Simulation summary

According to HSE, InGa4Sb5 [I-4m2] has a formation energy of -0.23 eV atom⁻¹.
According to WC, Ba3SrSn2S8 [C2] (remark: doubtful: it includes the strain energy of another functional's geometry) has a formation energy of -1.46 eV atom⁻¹.
At the PET-OMAD-S (machine-learned potential) level, V5Cu [Cmmm] shows a formation energy of 0.05 eV atom⁻¹.
According to HSE, KNaZn2Bi2 [P4mm] has a formation energy of -0.30 eV atom⁻¹.